Simulation summary

Calculations on gaseous LaBr (name: lanthanum monobromide) with ωB97X-D3(BJ) (remark: a ground state's spin is unsure) yield a Hirshfeld charge of the lanthanum atom of 0.28 e and a Hirshfeld charge of the bromine atom of -0.28 e.
Calculations on gaseous LaCl2(SMe) (name: dichloro(methanethiolato)lanthanum) with ωB97X-D3(BJ) yield a Hirshfeld charge of the lanthanum atom of 0.91 e, a minimum Hirshfeld charge on a single Cl atom of -0.34 e, a most positive Cl net atomic charge by Hirshfeld partitioning of -0.33 e and a Hirshfeld charge on the methanethiolato ligand of -0.23 e.
With ωB97X-D3(BJ), we obtain for gaseous La(SMe)3⁺ (doublet, cation of: tris(methanethiolato)lanthanum) a Hirshfeld charge of the lanthanum atom of 0.91 e, a least positive Hirshfeld charge on one methanethiolato ligand of -0.07 e, a most positive Hirshfeld charge on one methanethiolato ligand of 0.09 e, a spin population (Hirshfeld) of the lanthanum atom of 0.01, a lowest Hirshfeld spin population on one methanethiolato ligand of 0.00 and a highest Hirshfeld spin population on one methanethiolato ligand of 0.54.
With ωB97X-D3(BJ), we obtain for gaseous LaBr2⁻ (singlet, anion of: lanthanum dibromide) a Hirshfeld charge of the lanthanum atom of -0.17 e and a net charge on each Br atom from Hirshfeld population analysis of -0.42 e.